First-principles data

Crystal	Case	Method	Core-level Rh 3d5/2 binding energy (from the Fermi level, calibrated to one measured line) [eV]	Core-level Rh 3d5/2 binding-energy shift (relative to the substrate's own line) [eV]	Initial-state part of the Rh 3d5/2 shift (relative to the substrate's own line) [eV]	Final-state (screening) part of the Rh 3d5/2 shift (relative to the substrate's own line) [eV]
adsorbate-free Rh(111)	surface Rh atom (bonded to 9 Rh, and to O of the adsorbate; 0.1 Å above the adsorbate-free surface's top heavy atom; one of 2 alike) beside intact adsorbed acetone, adsorption density 1.01 nm⁻²	r2SCAN ΔSCF on r2SCAN+rVV10 geometries	306.98	-0.24	-0.32	0.08